Computed values

rev-vdW-DF2 gives CCTBA adsorbed on bare W(110) (molecular adsorption, coverage 0.67 nm⁻²) (remark: the same calculation in r2SCAN+rVV10 missed its lab check; partly dissociated, with a bond stretched by over 18%) a binding energy to the surface (negative if bound) of -8.73 eV. r2SCAN+rVV10 gives the reaction Si-O + H2 → Si-H + H-O of one molecule with one Si-O bond in a-SiO_x with x = 1.75 (simulation cell: Si40O70) (at one Si–O bond taken as typical, 1.63 Å long and at 144° to the leaving atom's other bond, attacked Si coordinated to 3 O and 1 Si, leaving O to 2 Si) (remark: the glass is a bond-switching model) a calculated band gap Eg at Γ of the pristine host (no molecule present) of 5.02 eV, a calculated HOMO–LUMO gap of the reactant-complex cell at Γ of 5.01 eV, a calculated HOMO–LUMO gap of the transition-state cell at Γ of 4.68 eV and a calculated Γ-point band gap of the product supercell of 5.02 eV.